First-principles data

crystal & symmetry & method & distance to the next valence band [eV] \\
\hline
LiAcMgSe3 & P21/m & r²SCAN & 0.18 \\